| Crystal | Space group | Theory | Result |
|---|---|---|---|
| Ag3TeSe3Br | R3m, #160 | HSE06 | calculated smallest direct band-gap energy Eg,dir 1.92 eV; calculated Eg^SOC 1.62 eV; calculated smallest same-k valence-to-conduction gap with SOC 1.78 eV |
| lithium cobalt fluoride LiCoF4 | P2_1/c, #14 | HSE06 | calculated smallest direct band-gap energy Eg,dir 4.42 eV |